Computed values

Q: What does B3LYP-D4/C-PCM with no outer waters give for the aqueous [Ru(NH2OH)2(H2O)4]²⁺ ion (octahedral, singlet, ligand bound by 2 amine N, protonated at O on N ×2; ligand, in any protonation state: hydroxylamine)?
A: The shortest bond length from Ru to the ligand's amine N is 2.060 Å, the longest bond length from Ru to the ligand's amine N is 2.068 Å, the shortest ruthenium–water bond length is 2.137 Å and the longest Ru–O(H2O) bond is 2.177 Å.

Task: estimate the HSE06//r2SCAN+rVV10 result for rearranged fluorinated wurtzite ZnO(10-10) with surface F, after HF adsorption to a coverage of 0.7 nm⁻² (periodic surface cell, 1.34 nm² in area) (remark: a rebuilt layer, which a real surface needn't reach).
Answer: VBM of the upper half of the slab vs. vacuum -8.22 eV and vacuum-referenced CBM projected on the upper half of the slab -5.00 eV

Q: What does PBEsol ΔSCF on r2SCAN+rVV10 geometries give for a C atom (in C4MoO4; bonded to O and Mo, and to 3 Rh of the surface) of reacted Mo(CO)6 (split into C4MoO4 (on Rh) and 2 × CO (on Rh)) on bare Rh(111) (coverage 1.01 per nm²) (remark: not checked against measurements; other products may be lower)?
A: The chemical shift ΔE_b of the C 1s photoelectron line after adding the work function of the surface without adsorbates, taking C attached to O and Mo in gas-phase Mo hexacarbonyl as zero is -2.65 eV.

Task: estimate the r2SCAN+rVV10 result for the etch step *AlF + *NH + HF(g) + H2O(g) → *AlF-F + *NH-H + H2O(g) (HF splitting its H-F bond over AlF and NH, with H2O as the proton's relay) on AlN(10-10), with one F on each top Al and one H on each top N (0.93 nm² cell).
Answer: change in perpendicular dipole moment per cell from the starting surface to the end of the step (positive towards the vacuum, any evolved gas removed) -0.12 e Å